Calculated properties

When gaseous RhH(CH2CHCH2)F(CO)2 is calculated with ωB97X-D3(BJ), the net dipole moment is 4.15 D.
When the Nb cluster of 4 atoms on the hydroxylated α-Al2O3(0001) surface, with 15.3 bridging OH per nm² (lowest-energy flat-lying configuration) is calculated with r2SCAN+rVV10 (remark: may include a change of the surface itself), the minimum Nb-Nb interatomic distance in the cluster is 2.31 Å, the min. distance to a surface oxygen atom is 2.28 Å, the sum of the Bader charges of the cluster atoms is 0.38 e, the Hirshfeld net spin population N↑ − N↓ of the cluster is 2.0 μ_B and the adhesion energy relative to the free cluster frozen in its supported geometry (positive = bound) is 2.91 eV.
We ran r²SCAN on an O atom (bonded to 3 In; 3.98 Å from the defect) at interstitial H (charge +1; as a hydroxyl; nearest metals Zn at 2.4 Å, Zn at 2.5 Å, Zn at 2.5 Å, Zn at 2.7 Å and In at 3.2 Å) in In-Ga-Zn oxide (amorphous, 1:1:4 metal atomic ratio) (remark: not checked against measurements; a learned potential made the glass; without the cell's charged background, about 0.2 eV higher per unit of positive charge; with the core hole its sign may differ) and found that its initial-state O 1s core-level binding energy shift relative to the O average in the defect-free film is -0.40 eV and its O 1s binding energy shift without final-state effects, relative to the same atom in the absence of the defect is 0.07 eV.
We ran r2SCAN on r2SCAN+rVV10 geometries on a free-standing (101) film of 6 cation layers cut from tetragonal (P42/nmc) ZrO2 (indexed on a 3.6 × 3.6 × 5.2 Å cell, with 2 H2O taken up on each face, doped with 2 Gd for Zr and 1 O vacancy per 45 Å² cell, dopants in the middle layers) (remark: not checked against measurements) and found that its doping reaction energy (reactant: bixbyite Gd2O3, by-product: monoclinic ZrO2) is -0.052 eV per Gd.
We ran PBEsol on rescaled r2SCAN geometries on Br at a vacancy trap on the Ti sublattice of orthorhombic TiSi2 (Cmcm) (remark: not checked against measurements; the lowest interstitial has a host atom off its site, which may take a high barrier to reach) and found that its log10 of the vacancy concentration per host atom required to trap 50% of the Br at 100 °C is -47.9, its log10 of the vacancy concentration per host atom required to trap 50% of the Br at 400 °C is -26.6 and its log10 of the vacancy concentration per host atom required to trap 50% of the Br at 800 °C is -16.8.
We ran LAK with a full core hole on r2SCAN geometries on an O atom (of a hydroxyl; neighbours In at 2.19 Å (which has 6 O), In at 2.20 Å (6 O), In at 2.32 Å (5 O); H at 1.005 Å; 1.01 Å from the defect) at interstitial H (charge +1; as a hydroxyl; nearest metals Ga at 2.6 Å, Zn at 2.6 Å, In at 2.7 Å, In at 2.7 Å and In at 2.7 Å) in In-Ga-Zn oxide (amorphous, 2:3:1 metal atomic ratio) (remark: such values missed their lab check; a learned potential made the glass; the structure isn't a minimum in HSE06; includes a lasting rearrangement of the glass) and found that its oxygen K-edge absorption threshold shift ΔE relative to the same atom in the absence of the defect is 1.89 eV and its defect-induced shift of the same atom's O K-edge absorption centroid is 0.91 eV.
When an O atom (bonded to 2 In and 2 Ga; 3.56 Å from the defect) at interstitial H (charge +1; as a hydroxyl; nearest metals Ga at 2.3 Å, Ga at 2.5 Å, Ga at 2.7 Å, In at 2.9 Å and In at 3.1 Å) in a-In-Ga-O (cation ratio In:Ga = 1:5) is calculated with LAK on r2SCAN geometries (remark: such values missed their lab check; a learned potential made the glass), the oxygen-17 quadrupolar coupling C_Q is 2.43 MHz.
We ran PBEsol on polar Pca2₁ HfO2 containing Y on 6.25% of cation sites together with compensating O-site vacancies on 1.56% of O sites (ε = +2% (biaxial), (001) film, Hf30Y2O63 SQS supercell, uniform P reversal along the tetragonal-mediated path) (remark: not checked against measurements; the tetragonal structure is no minimum here, so the path may pass by others) and found that its energy offset of the reversed-polarization state from the starting state, without dopant migration is 14.1 meV per formula unit and its Ps along c (ΔP/2) is 42.9 μC cm⁻².
When the Sc_Zr–Ta_Zr complex in m-ZrO2 (lowest-energy configuration for each charge state) is calculated with HSEsol (remark: the supercell may bias an open shell's anisotropy; not checked against measurements), the lowest principal value of the elastic dipole tensor for q = +1, EF = E_VBM (positive = expansive) is -10.7 eV, the second-largest principal value of the elastic dipole tensor Pij at q = +1 with the Fermi level at the valence band edge (positive sign for expansion) is -6.6 eV and the largest principal value of the elastic dipole tensor in charge state +1 with the Fermi level at the VBM (positive for lattice expansion) is -4.3 eV.
We ran r2SCAN+rVV10 on the ligand transfer O* + BF3 → O-BF2* + F*, which hands F to a top Mg atom (originally bonded to 5 O) on MgO (100) surface, no adsorbates (1.41 nm² surface cell) and found that its ΔZPE_ads (before reaction) is 0.04 eV and its ZPE(product) − ZPE(separated reactants) is 0.02 eV.
We ran detailed balance with unit sticking on rev-vdW-DF2 on CHCCCH adsorbed on Rh(100) (remark: this method missed its lab check on binding energies) and found that its base-10 logarithm of the desorption rate constant in s⁻¹ at 200 °C is -35.3, its base-10 logarithm of the desorption rate constant in s⁻¹ at 300 °C is -26.0 and its base-10 logarithm of the desorption rate constant in s⁻¹ at 400 °C is -19.5.
We ran r2SCAN+rVV10 on the band of the O-H stretch of weakly hydrogen-bonded OH bonded to two Zn (one mode per cell) at the reacting site before the step O-H* + O-SiH3* → (O)2SiH2* + H2 (earlier: SiH3(NiPr2) binds at O-H and loses NiPr2 as HNiPr2) on amorphous InGaZnO4 surface carrying 6.9 × 10¹⁴ OH/cm² (cell area 1.2 nm²) (remark: such values missed their lab check in r2SCAN+rVV10; one small patch, and a learned potential made the glass) and found that its harmonic wavenumber is 3694 cm^-1 and its harmonic band position after H → D exchange is 2689 cm^-1.
We ran r2SCAN+rVV10 on antipolar orthorhombic (Pbca) HfO2 with Ca on 6.25% of the cation sites and Ta on 12.5% of the cation sites (stress-free, one quasi-random Hf26Ta4Ca2O64 cell) (remark: not checked against measurements) and found that its relative energy with respect to the ferroelectric Pca2_1 phase is -16.3 meV per formula unit.
When an O atom (bonded to 1 In and 4 Zn; 2.83 Å from the defect) at an O vacancy holding one H (charge -1; as H on metal; the missing O was bonded to 2 In and 2 Zn; nearest metals Zn at 1.9 Å, In at 2.1 Å, In at 2.3 Å, Zn at 2.7 Å and Zn at 3.2 Å) in amorphous In-Zn oxide (In:Zn = 1:2) is calculated with HSE06 on r2SCAN geometries (remark: such values missed their lab check; a learned potential made the glass; it may ionize in a larger cell; metals trap two of the electrons, and in HSE06 such forms are almost never as stable as charge +1), the oxygen-17 quadrupolar coupling C_Q is 1.18 MHz.
We ran r²SCAN on the Nb_Hf–Si_Hf complex in monoclinic HfO2 (P2_1/c) (net spin moment: 0 μB for charge +1, 1 μB for charge 0) (remark: the host also self-traps holes; such values missed their lab check) and found that its emission bandwidth at 0 K for hole capture by a center of charge 0 is 0.53 eV.
When interstitial O near the interface of SiO2 on the polar faces of 4H-SiC (3.9 Å into the amorphous SiO2 from interface 2, the C face, (000-1), of 4H-SiC against SiO2, bonded to 2 Si at charge 0, bonded to 2 Si at charge -2) is calculated with r²SCAN (remark: one site in one model; includes a wider rearrangement of the stack; its rebonding leaves an atom further out short of a bond; the defect moves or rebonds away from this site; not converged with the cell's size; its depth differs with its charge; the same calculation in HSE06 missed its lab check), the effective correlation energy U_eff at charge state -1 is 0.04 eV.